Simulation summary

[vdW-DF3-opt1] YScAu2Cd2 (P4/mmm), -3% isotropic strain within the (110) plane: theoretical band gap = 0.00 eV
[HSE06] Fr2KScCl6 (Fm-3m), keeping the Fr2KAlCl6 lattice: theoretical band gap = 5.77 eV